Calculated properties

Calculations on a (101)-oriented scheelite ScVO4 surface (O-terminated, with O, V and O beneath, from the bulk band edges) with r²SCAN yield an E_vac − E_CBM of 6.69 eV.

Calculations on NbNiTe5 [Cmcm, no. 63] with r2SCAN+rVV10 yield a formation energy from the elements of -0.38 eV per atom.

With r²SCAN, we obtain for a (001)-oriented YCoAl2 surface [Cmcm, no. 63] (Al-terminated, with YCo beneath) a specific surface energy of 1.68 J/m^2.

Calculations on Cl_{O} in Sr2CaO3 [P-3m1, no. 164] (site 2d at 1/3 2/3 0.85, in the growth that favours it most) with r2SCAN with HSE06 band edges yield a formation energy with the Fermi level at midgap of 0.00 eV.

With HSE, we obtain for Mg_{In} in calcium ferrite-type SrIn2O4 (site 4c at 0.07 0.25 0.39) a (3+/+) defect level above the top of the valence band of 0.32 eV, a (3+/+) defect level below the bottom of the conduction band of 3.17 eV, a (+/−) defect level above the top of the valence band of 0.86 eV and a (+/−) defect level below the bottom of the conduction band of 2.62 eV.

With r²SCAN, we obtain for V_{Ta} (q = 0) in Ta3C2 [R-3m, no. 166] (site 3a at 0 0 0, Ta-rich) an E_form of 4.09 eV.

Calculations on interstitial F in wurtzite GaN [P63mc] (in the growth that favours it most) with r2SCAN with HSE06 band edges yield a formation energy with the Fermi level at midgap of 4.03 eV.

With r²SCAN, we obtain for V_{S} (q = 0) in LiMnSc4S8 [Cm, no. 8] (site 2a at 0.63 0 0.88, S-rich) an E_form of 0.85 eV.

Calculations on FeO [C2/c, no. 15] with r2SCAN+U yield a Fe–O nearest-neighbor distance of 2.05 angstrom.

With r2SCAN+U+rVV10, we obtain for a (100)-oriented NaMo6Cl13 surface [P-1, no. 2] (Na-terminated, with Cl beneath) a mean in-plane tensile surface stress of 0.0 N/m.

Calculations on a (100)-oriented MgZr2Ag surface [P4mm, no. 99] (terminated by half a plane of ZrAg, with MgZr beneath) with r²SCAN yield a surface relaxation Δz of the outer Zr atoms (relative to the slab center, outward positive) of -0.21 angstrom and a surface relaxation Δz of the outer Ag atoms (relative to the slab center, outward positive) of -0.07 angstrom.

Calculations on La_{Ca} in CaY2ZrO6 [R3, no. 146] with r2SCAN with HSE06 band edges yield a number of unpaired electrons in the +1 charge state of 0.00, a number of unpaired electrons in the 0 charge state of 1, a number of unpaired electrons in the -2 charge state of 1 and a number of unpaired electrons in the -3 charge state of 2.

Calculations on a (110)-oriented Pr2AlGe6 surface [C2/m, no. 12] (terminated by 2 Ge, with Ge beneath) with r²SCAN yield a specific surface energy of 0.94 J/m^2.

Calculations on the (001) surface of Fe2AuAl3 [P4/mmm] (ending in half a plane of Au over Al) with r²SCAN yield a WF of 4.84 eV.

Calculations on diffusion of interstitial Cu in TmCu2Ge2 [I4/mmm, no. 139] (path: the easiest) with r2SCAN on a learned potential's paths yield a barrier height for migration of 0.29 eV.

With HSE, we obtain for Ti on V's site in α-V2O5 [Pmmn] a (2+/+) defect level above the top of the valence band of 1.43 eV, a (2+/+) defect level below the bottom of the conduction band of 1.94 eV, a (+/−) defect level above the top of the valence band of 1.71 eV and a (+/−) defect level below the bottom of the conduction band of 1.67 eV.

With r2SCAN+U+rVV10, we obtain for a (10-13)-oriented CdI2-type VI2 surface (I-terminated, with I, V and I beneath) an E − E_VBM of occupied surface states of 0.21 eV, a bulk CBM minus lowest unoccupied surface-state energy of 0.22 eV and a mean in-plane tensile surface stress of 0.1 N/m.

Calculations on H_{i} in Ga4SnO7 [Pmn2_1, no. 31] with r2SCAN with HSE06 band edges yield a (+/−) defect level above the top of the valence band of 3.05 eV and a (+/−) defect level below the bottom of the conduction band of 0.85 eV.

Calculations on the (100) surface of Zn2Sn2SbAs3 [C2] (ending in half a plane of As over ZnSn, from the bulk band edges) with r2SCAN+rVV10 yield an IP of 4.88 eV.

With r²SCAN, we obtain for a (010)-oriented marcasite-type RuSb2 surface [Pnnm, no. 58] (Sb-terminated, with Ru beneath) a WF of 4.80 eV.

With r2SCAN+rVV10 with HSE06 band edges, we obtain for Nd_{Mo} in MoTe2 [P-6m2, no. 187] (site 1a at 0 0 0) (remark: further charges may be stable) a N_unpaired (excluding 4f, q = +1) of 0.00, a N_unpaired (excluding 4f, q = 0) of 1 and a N_unpaired (excluding 4f, q = -1) of 2.

Calculations on In on Zn's site in ZnAl10O16 [R3m] with r2SCAN with HSE06 band edges yield a PL FWHM (300 K, hole capture, initial charge 0) of 0.76 eV.

Calculations on a (100)-oriented LaNiGa surface [P2_1/c, no. 14] (La-terminated, with Ga beneath) with r²SCAN yield a WF of 2.92 eV.

With r2SCAN+rVV10, we obtain for Ce2NiSiI2 [P3m1] a Ni–Si nearest-neighbor distance of 2.42 angstrom, a Ce–Ni nearest-neighbor distance of 3.02 angstrom, a Ce–Si nearest-neighbor distance of 3.02 angstrom and a Ce–I nearest-neighbor distance of 3.25 angstrom.